[r2SCAN] monoclinic Rb2ThMo3O12 (C2/c): Mo 4d orbital occupancy per atom = 3.4, molybdenum 4d band centre (filled states only, valence band top at zero) = -3.47 eV, O 2p orbital occupancy per atom = 4.7, oxygen 2p band centre (filled states only, valence band top at zero) = -1.81 eV
[r2SCAN] orthorhombic CaHfNi2Al4 (Amm2): Hf 5d orbital occupancy per atom = 3.1, hafnium 5d band centre (filled states only, Fermi level at zero) = -2.14 eV, Ni 3d orbital occupancy per atom = 8.9, nickel 3d band centre (filled states only, Fermi level at zero) = -2.21 eV, Al 3p orbital occupancy per atom = 2.5, aluminum 3p band centre (filled states only, Fermi level at zero) = -2.99 eV